With DFT-r2SCAN, we obtain for the (101̄0) face of hexagonal Cu₃Sn (#194) (4.8 Å slab) (remark: doubtful) a near-Fermi-level density of states (DOS, window half-width ≈ 0.2 eV) of 0.359 states/eV per atom.

Calculations on the (100) surface of paramontroseite VO2 (Pnma) (4.6 Å film) with WC yield a near-Fermi-level density of states (DOS, window half-width ≈ 0.2 eV) of 0.389 states/eV per atom, a degree of spin polarisation around EF of 99.94 % and a maximum local spin moment of 1.029 μB.

Calculations on the (010) face of monoclinic ScZr₂Au₆ (#12) (23.0 Å slab) with DFT-r2SCAN yield a near-Fermi-level density of states (DOS, window half-width ≈ 0.2 eV) of 0.438 states/eV per atom.

With DFT-HSE06, we obtain for the (100) face of tetragonal Pd₄Au₃Sn (#139) (10.4 Å slab) a near-Fermi-level density of states (DOS, window half-width ≈ 0.2 eV) of 0.235 states/eV per atom.